{"formula": "wurtzite AlN co-doped with Mg (16.7% of cation sites) and Si (16.7% of cation sites)", "case": "(0001) film, biaxial strain ε = -3%, one quasi-random cation arrangement in an Al32Mg8Si8N48 cell", "xc": "r²SCAN+rVV10", "mean internal parameter u": 0.3736}